Task: estimate the rev-vdW-DF2 result for CaThIBr5 in P1, triclinic (remark: doubtful: it includes the strain energy of another functional's geometry).
Answer: mixing energy relative to CaThI6 and CaThBr6 in the C2/m structure 1.674 meV/atom